Calculated properties

Y4IrIn (F-43m) by HSE06 hybrid DFT → D(E) averaged from about 0.4 eV below to about 0.4 eV above E_F 0.617 states/eV per atom